First-principles data

At the hybrid DFT (HSE06) level, a Re-for-Al substitution in AlB2 [P-3m1] (1-in-18 replacement) shows an energy of substitution of -0.09 eV.
According to DFT-PBEsol, InRhY [P-62m] has a density of states within about 0.2 eV of the Fermi energy of 0.663 states/eV per atom.
At the DFT (r2SCAN) level, B substituting for C (site 2 of 4) in NaC4N3 [P-1] (6.25% B) shows a calculated largest gap near EF of 3.374 eV and a calculated occupied-unoccupied gap of 0.381 eV.
According to hybrid DFT (HSE06), a Re-for-Sn substitution in SnSb2Te4 [R-3m] (1-in-4 replacement) (remark: doubtful: it includes the strain energy of another functional's geometry) has an energy of substitution of 2.67 eV.
At the DFT (r2SCAN) level, W4TaZr [P6_3mc] shows a bulk modulus K of 244 GPa.
According to DFT (LDA), a W-for-Ge substitution in chalcopyrite ZnGeAs2 (1-in-10 replacement) has a total spin magnetic moment of the cell of 0.005 μ_B and a highest spin magnetic moment among all atomic sites of 0.003 μ_B.
At the DFT-PBEsol level, Al2AgZr2 (100) [P4/mbm] (film 13.2 angstroms in thickness) shows a surface formation energy of 1.97 J/m².
According to DFT (r2SCAN), LaBaTe2 (11-20) [R-3m] (film 9.3 angstroms in thickness) has a density of states within about 0.2 eV of the Fermi energy of 0.551 states/eV per atom.
According to DFT (r2SCAN), the (110) surface of Au8Ge [I4/mmm] (6.2 Å film) has a surface formation energy of 1.01 J/m².
According to DFT (r2SCAN), AuScBaSe3 [P2_1/m] has a ΔEf of -1.62 eV/atom.
At the rVV10 level, Al on a lattice site in trigonal Se [P3_121] (x_Al = 11.1%) shows a calculated occupied-unoccupied gap of 0.000 eV.
According to hybrid DFT (HSE06), Sc5Sb4S (001) [I4/mmm] (film 14.2 angstroms in thickness) has a density of states within about 0.2 eV of the Fermi energy of 0.190 states/eV per atom.
According to DFT-PBEsol, Ni2Co2Ir4Al5Sc3 [Pm] has a density of states within about 0.4 eV of the Fermi energy of 0.488 states/eV per atom, an electron spin polarization in an energy window around EF of 3.99 %, a highest spin magnetic moment among all atomic sites of 0.479 μ_B and an alloy formation enthalpy from the R-3m parent compounds Sc4Ir2CoNi and Al4Ir2CoNi of -6.417 meV per atom.
At the DFT (r2SCAN) level, InHfSc2 (110) [P4/mmm] (film 4.6 angstroms in thickness) shows a surface formation energy of 1.21 J/m².
At the hybrid DFT (HSE06) level, MoNa4N2O2 [P-1] shows a volume of 15.0 Å³ per atom.
At the HISS level, CuPd6Ba2P (10-10) [R-3m] (film 7.8 angstroms in thickness) (remark: doubtful: it includes the strain energy of another functional's geometry) shows a surface formation energy of 0.83 J/m².
According to hybrid DFT (HSE06), a (010)-oriented film of Al4RhIr (~7 Å thick, indexed on the ordered crystal's axes, outermost Al replaced by Ni) has a calculated bandgap of 0.00 eV.
At the DFT-PBEsol level, Al2InP2As (010) [Cm] (film 4.0 angstroms in thickness) shows a calculated minimum direct band gap of 2.072 eV.
According to DFT-PBEsol, a neutral missing Np atom in NpAsSe [P4/nmm] (24-atom host supercell) has a density of states within about 0.4 eV of the Fermi energy of 1.761 states/eV per atom, an electron spin polarization in an energy window around EF of 85.66 %, a total spin magnetic moment of the cell of 22.86 μ_B and a highest spin magnetic moment among all atomic sites of 3.166 μ_B.
According to DFT (r2SCAN), InTlAg2S4 [I-4] has a bulk modulus K of 56 GPa.
At the SevenNet-0 (machine-learned potential) level, CaSr5SSe3Te2 [Cm] shows a GH of 19.56 GPa, an E_VRH of 49.99 GPa, a maximum zone-centre vibrational frequency of the computational cell of 194.1 cm^-1, an alloy formation enthalpy from the C2/m parent compounds Ca6SSe3Te2 and Sr6SSe3Te2 of 10.75 meV per atom, a Poisson's ratio (Hill) of 0.278 and a polycrystalline longitudinal elastic wave velocity vl of 3.848 km s⁻¹.
At the r2SCAN+SOC level, a neutral missing Ir atom in Al4Cu2Ir [Cmmm] (28-atom host supercell, chemical potentials taken from the elemental phases) (remark: doubtful: it includes the strain energy of another functional's geometry) shows an E_f of 3.43 eV.
At the hybrid DFT (HSE06) level, Ag2BaSiSe2Te2 [C2] shows a conduction-band effective mass of 0.42 m0.
At the DFT (r2SCAN) level, a neutral missing Au atom (site 4 of 7) in InCuAu14 [Amm2] (32-atom host supercell, chemical potentials taken from the elemental phases) shows an E_f of 0.27 eV.